Simulation summary

crystal; case; theory; remark; result
hydroxylated α-Al2O3(0001), with 15.3 bridging OH per nm²; "C atom (in a molecule with no bond to the surface; bonded to 3 H and C; one of 4 alike) of intact adsorbed SiH2(NEt2)2, coverage 0.73 per nm²"; r2SCAN ΔSCF on r2SCAN+rVV10 geometries; not checked against measurements; "C 1s core-level shift (CLS) relative to C bonded to 3 H and C in gas-phase SiH2(NEt2)2 -0.96 eV; initial-state part of the C 1s shift (relative to C bonded to 3 H and C in gaseous SiH2(NEt2)2) -0.13 eV; final-state (screening) part of the C 1s shift (relative to C bonded to 3 H and C in gaseous SiH2(NEt2)2) -0.83 eV"
amorphous SiO2 surface with OH at an areal density of 4.1 nm⁻²; "C atom (in C12H28HfO4; bonded to H, O and 2 C; C-O 1.41 Å, C-C 1.52 Å; one of 3 alike) of reacted Hf(OiPr)4 (split into C9H21HfO3 (on O) and C3H7O (on Si)), coverage 0.34 × 10¹⁴ cm⁻²"; r2SCAN ΔSCF on r2SCAN+rVV10 geometries; "not checked against measurements; one small patch, and a learned potential made the glass; the surface is metastable, as it has a lower form; other products may be lower"; "core-level C 1s binding-energy shift (relative to C bonded to H, O and 2 C in gaseous Hf(OiPr)4) -0.09 eV; initial-state part of the C 1s shift (relative to C bonded to H, O and 2 C in gaseous Hf(OiPr)4) 0.37 eV; final-state (screening) part of the C 1s shift (relative to C bonded to H, O and 2 C in gaseous Hf(OiPr)4) -0.46 eV"
SiO2 on the polar faces of 4H-SiC; "C atom (bonded to 1 N at 1.47 Å and 3 Si at 1.87 to 1.90 Å; bonded to the added N; 0.7 Å into the 4H-SiC from the interface at the C face (000-1) of 4H-SiC) at a C dangling bond (backed by three Si) with added NH2 (charge 0; 0.6 Å into the amorphous SiO2 from the interface at the C face (000-1) of 4H-SiC) in a stack"; PBEsol ΔSCF on HSE06 geometries; "atoms' shifts narrowly missed their lab check; one small model of the interface"; "EB(C 1s, with defect) − EB(C 1s, same atom without defect) 0.70 eV; C 1s binding-energy shift excluding final-state screening, vs. the same atom with no defect 0.81 eV; final-state relaxation contribution to the C 1s BE shift vs. the same atom with no defect -0.11 eV"
bare W(110) surface; "C atom (bonded to 2 H, C and Al, and to W of the surface; C-C 1.52 Å, C-Al 2.16 Å, C-surface W 2.44 Å) of intact adsorbed AlEt3, coverage 0.88 × 10¹⁴ cm⁻²"; r2SCAN ΔSCF on r2SCAN+rVV10 geometries; "not checked against measurements; at best metastable, as a reacted form is lower"; "core-level C 1s binding-energy shift (relative to C bonded to 2 H, C and Al in gaseous AlEt3, after adding the adsorbate-free surface's work function) -0.26 eV; initial-state part of the C 1s shift (relative to C bonded to 2 H, C and Al in gaseous AlEt3, after adding the adsorbate-free surface's work function) 2.43 eV; final-state (screening) part of the C 1s shift (relative to C bonded to 2 H, C and Al in gaseous AlEt3, after adding the adsorbate-free surface's work function) -2.69 eV"
bare Cu(111) surface; "C atom (bonded to 3 H and N; one of 4 alike) of intact adsorbed W(NtBu)2(NMe2)2, coverage 0.67 × 10¹⁴ cm⁻²"; PBEsol ΔSCF on r2SCAN+rVV10 geometries; not checked against measurements; core-level C 1s binding-energy shift (relative to C bonded to 3 H and N in gaseous W(NtBu)2(NMe2)2, after adding the adsorbate-free surface's work function) -0.53 eV
amorphous Ta2O5 surface with OH at an areal density of 4.7 nm⁻²; "C atom (in C6H18N3Zr; bonded to 3 H and N; one of 6 alike) of the adsorbed product of the step O-H* + Zr(NMe2)4 → O-Zr(NMe2)3* + HNMe2, coverage 0.79 × 10¹⁴ cm⁻²"; HSE06 ΔSCF on r2SCAN+rVV10 geometries; "not checked against measurements; one small patch, and a learned potential made the glass; the surface is metastable, as it has a lower form; the product may have lower forms"; shift in C 1s binding energy from C bonded to 3 H and N in gas-phase Zr(NMe2)4 (mean over 8 atoms) -0.71 eV
Ge(100)-p(2×2) (clean, buckled dimers); "C atom (bonded to 3 H and N; one of 6 alike) of intact adsorbed HfCp(NMe2)3, coverage 0.78 × 10¹⁴ cm⁻²"; HSE06 ΔSCF on r2SCAN+rVV10 geometries; "not checked against measurements; partly dissociated, with a bond stretched by over 18%"; XPS C 1s chemical shift referenced to C bonded to 3 H and one N in gaseous tris(dimethylamido)cyclopentadienylhafnium -0.24 eV
bare monoclinic ZrO2(-111); "C atom (in C12H29N3Ta; bonded to 2 H, N and C; one of 4 alike) of reacted Ta(NtBu)(NEt2)3 (split into C12H29N3Ta (on O and Zr) and C4H10N (on Zr)), coverage 0.56 per nm²"; r2SCAN ΔSCF on r2SCAN+rVV10 geometries; "not checked against measurements; other products may be lower"; "core-level C 1s binding-energy shift (relative to C bonded to 2 H, N and C in gaseous Ta(NtBu)(NEt2)3, a mean over 6 such atoms) 0.35 eV; initial-state part of the C 1s shift (relative to C bonded to 2 H, N and C in gaseous Ta(NtBu)(NEt2)3, a mean over 6 such atoms) 1.29 eV; final-state (screening) part of the C 1s shift (relative to C bonded to 2 H, N and C in gaseous Ta(NtBu)(NEt2)3, a mean over 6 such atoms) -0.94 eV"
bare AlN (10-10) substrate; "C atom (bonded to 3 H and N; one of 8 alike) of intact adsorbed Hf(NMe2)4, coverage 0.59 × 10¹⁴ cm⁻²"; HSE06 ΔSCF on r2SCAN+rVV10 geometries; "not checked against measurements; partly dissociated, with a bond stretched by over 18%"; core-level C 1s binding-energy shift relative to C bonded to 3 H and N in gaseous Hf(NMe2)4, a mean over 8 such atoms 0.10 eV
Mo(110)-(2×1) with 0.5 ML of O in threefold hollow sites; "C atom (in C4H10N; bonded to 3 H and C; C-C 1.51 Å) of reacted Hf(NEt2)4 (split into C12H30HfN3 (on O) and C4H10N (on Mo)), coverage 0.55 × 10¹⁴ cm⁻²"; PBEsol ΔSCF on r2SCAN+rVV10 geometries; "not checked against measurements; other products may be lower"; core-level C 1s binding-energy shift (relative to C bonded to 3 H and C in gaseous Hf(NEt2)4, after adding the adsorbate-free surface's work function) -0.37 eV
clean m-HfO2(001); "C atom (bonded to H and 2 C; one of 5 alike) of intact adsorbed aniline, coverage 0.95 × 10¹⁴ cm⁻²"; PBEsol ΔSCF on r2SCAN+rVV10 geometries; "not checked against measurements; the surface is metastable, as it has a lower form"; C 1s XPS chemical shift vs. C bonded to H and 2 C in gaseous aniline, mean of 5 such atoms 0.33 eV
hydroxyl-terminated wurtzite ZnO(0001) with bridging OH at a surface density of 5.6 nm⁻²; C atom (bonded to H, 2 C and Hf) of intact adsorbed HfCp(NMe2)3, coverage 0.92 × 10¹⁴ cm⁻²; HSE06 ΔSCF on r2SCAN+rVV10 geometries; "not checked against measurements; the slab has an unscreened polarization field; partly dissociated, with a bond stretched by over 18%; a bond of the surface opens"; C 1s chemical shift ΔEb against C with H, 2 C and Hf neighbours in HfCp(NMe2)3 vapour -3.75 eV